DFT results

[HSE] monoclinic gallia, vacancy–Hf defect pair (V(O)–Hf(Ga)), on the Ga site with 6 O neighbours at a mean 2.00 Å and the O site with 4 Ga neighbours at a mean 2.01 Å, net spin 1 μB at charge +2 and 0 μB at charge +1, in a metastable form at charge +2 and +1 (remark: one charge is never the lowest (negative U); the pair isn't bound at some charges; such values missed their lab check): 0 K emission peak width (FWHM) for capture of a CBM electron by the +2 charge state = 0.48 eV